DFT-HSE06 predicts that Ag on C's site in C [Fd-3m] (charge +1, spin 1, about C3v symmetry, nucleus: C with 4 C at 1.53 to 1.55 Å, 2.29 Å from the atom with the most spin, mean of 3 alike) has a principal ¹³C hyperfine value (smallest in size) of 10.5 MHz, a principal ¹³C hyperfine value (middle in size) of 10.6 MHz, a principal ¹³C hyperfine value (largest in size) of 16.1 MHz and a core-polarization part of the isotropic ¹³C hyperfine coupling of -1.61 MHz.